Simulation summary

| compound | space group | method | result |
|---|---|---|---|
| KLiScCl5 | C2/c | r2SCAN+rVV10 | minimum Li–Cl interatomic distance 2.32 angstrom; minimum Sc–Cl interatomic distance 2.48 angstrom; minimum K–Cl interatomic distance 3.06 angstrom |
| C$_{16}$H$_{14}$N$_4$S$_2$ | Pc | r2SCAN+rVV10 | minimum C–H interatomic distance 1.08 angstrom; minimum C–N interatomic distance 1.33 angstrom; nearest-neighbour C–C distance 1.38 angstrom; minimum C–S interatomic distance 1.76 angstrom |
| RhNi$_2$La | R-3m | r2SCAN | minimum Ni–Rh interatomic distance 2.46 angstrom; minimum La–Ni interatomic distance 2.66 angstrom |
| AgCrRb$_2$H$_6$ | P-3m1 | r2SCAN | minimum Cr–H interatomic distance 1.76 angstrom; minimum Ag–H interatomic distance 2.11 angstrom; minimum Rb–H interatomic distance 3.03 angstrom |
| TlPdEr | P-62m | r2SCAN | minimum Pd–Tl interatomic distance 2.80 angstrom; minimum Er–Pd interatomic distance 3.01 angstrom |
| Ca3Zn2Ge2 | C2/m | r2SCAN | minimum Zn–Ge interatomic distance 2.54 angstrom; minimum Ca–Zn interatomic distance 3.02 angstrom |
| Ni$_5$ZrP$_2$ | Immm | r2SCAN | minimum Ni–P interatomic distance 2.13 angstrom; minimum Zr–P interatomic distance 2.77 angstrom |
| Mg$_3$AsP | P2$_1$/m | r2SCAN+rVV10 | minimum Mg–P interatomic distance 2.47 angstrom; minimum Mg–As interatomic distance 2.68 angstrom |
| U$_2$MnK$_2$Te$_6$ | C2/m | r2SCAN+rVV10 | minimum Mn–Te interatomic distance 2.95 angstrom; minimum U–Te interatomic distance 3.05 angstrom; minimum K–Te interatomic distance 3.48 angstrom |
| PuAgSr$_2$O$_6$ | C2/m | r2SCAN | minimum Pu–O interatomic distance 1.99 angstrom; minimum Ag–O interatomic distance 2.32 angstrom; minimum Sr–O interatomic distance 2.48 angstrom |
| CuAuIn | Imma | r2SCAN | minimum Cu–Au interatomic distance 2.62 angstrom; nearest-neighbour Cu–Cu distance 2.62 angstrom; minimum Cu–In interatomic distance 2.95 angstrom |
| CaMo$_2$O$_9$P$_2$ | Pnma | r2SCAN+U | minimum P–O interatomic distance 1.50 angstrom; minimum Mo–O interatomic distance 2.02 angstrom; minimum Ca–O interatomic distance 2.39 angstrom |
| YLa$_2$C$_6$ | C2/m | r2SCAN | nearest-neighbour C–C distance 1.29 angstrom; minimum Y–C interatomic distance 2.46 angstrom; minimum La–C interatomic distance 2.62 angstrom |
| La3GdN4 | P1 | r2SCAN | minimum Gd–N interatomic distance 2.37 angstrom; minimum La–N interatomic distance 2.47 angstrom |
| TiKHF$_6$ | P1 | r2SCAN | minimum H–F interatomic distance 1.05 angstrom; minimum Ti–F interatomic distance 1.77 angstrom; minimum K–F interatomic distance 2.65 angstrom |
| PdCuO$_2$ | Pmmm | r2SCAN | minimum Cu–O interatomic distance 1.94 angstrom; minimum Pd–O interatomic distance 2.03 angstrom |
| In$_4$PdBa | Cmcm | r2SCAN | minimum Pd–In interatomic distance 2.66 angstrom; nearest-neighbour In–In distance 2.96 angstrom; minimum Ba–In interatomic distance 3.43 angstrom |
| Ni6GeSi | P4/mmm | r2SCAN | nearest-neighbour Ni–Ni distance 2.42 angstrom; minimum Ni–Si interatomic distance 2.42 angstrom; minimum Ni–Ge interatomic distance 2.49 angstrom |
| LiCuNiF6 | P42nm | r2SCAN+U | minimum Cu–F interatomic distance 1.90 angstrom; minimum Ni–F interatomic distance 1.98 angstrom; minimum Li–F interatomic distance 2.00 angstrom |
| Ga$_{16}$Ir$_7$Ti$_6$ | Fm-3m | r2SCAN | minimum Ir–Ga interatomic distance 2.50 angstrom; minimum Ti–Ga interatomic distance 2.62 angstrom |
| La$_6$CSe$_5$ | C2/m | r2SCAN+rVV10 | minimum La–C interatomic distance 2.74 angstrom; minimum La–Se interatomic distance 3.01 angstrom |
| ErLi$_3$As$_2$ | P-3m1 | r2SCAN | minimum Li–As interatomic distance 2.52 angstrom; nearest-neighbour Li–Li distance 2.62 angstrom; minimum Er–As interatomic distance 2.94 angstrom |
| NaUO$_6$As | P-1 | r2SCAN | minimum As–O interatomic distance 1.68 angstrom; minimum U–O interatomic distance 1.79 angstrom; minimum Na–O interatomic distance 2.28 angstrom |
| GaBi$_3$Te$_6$ | Cmc2$_1$ | r2SCAN+rVV10 | minimum Ga–Te interatomic distance 2.58 angstrom; minimum Bi–Te interatomic distance 3.11 angstrom |